| compound | system | functional | remark | Ga 2p binding energy relative to the average for gallium in the defect-free film [eV] |
|---|---|---|---|---|
| amorphous InGaZnO4 of low density (4.75 g/cm³) | Ga atom (neighbours O at 1.87, 1.87 and 1.90 Å; H at 1.58 Å; nearest metal Ga at 2.81 Å; 1.58 Å from the defect) at an O vacancy holding one H (charge -1; as H on metal; the missing O was bonded to 1 Ga and 2 Zn; nearest metals Ga at 1.8 Å, Zn at 2.3 Å, Zn at 2.7 Å, In at 3.1 Å and Ga at 3.8 Å) | HSE06 ΔSCF on r²SCAN geometries | not checked against measurements; a learned potential made the glass; metals trap two of the electrons, and in HSE06 such forms are almost never as stable as charge +1; without the cell's charged background, about 0.2 eV higher per unit of positive charge | 0.65 |